DFT (PBEsol) run on α-moly disilicide (I4/mmm, No. 139) finished: lowest q = 0 optical phonon frequency ν_opt (minus sign if imaginary) = 278.6 cm^-1